First-principles data

Au at the Σ19 (116)[1-10] symmetric tilt grain boundary in bcc Mo, substituting on the most open Mo site, one solute atom per 0.61 nm²
functional: r²SCAN
remark: this method missed its lab check
energy change on moving the solute from a substitutional site in bulk Mo to the segregation site: -1.34 eV